compound & system & functional & remark & ¹¹⁵In quadrupolar coupling constant C_Q [MHz] \\
\hline
am-InGaZnO4 & In atom (bonded to 5 O; 3.48 Å from the defect) at an O vacancy (charge +2; the missing O was bonded to 1 In, 2 Ga and 1 Zn; nearest metals Ga at 2.2 Å, Ga at 2.2 Å, In at 2.3 Å, Zn at 2.7 Å and In at 3.3 Å) & LAK on r2SCAN geometries & such values missed their lab check, which had only other elements; a learned potential made the glass & -260 \\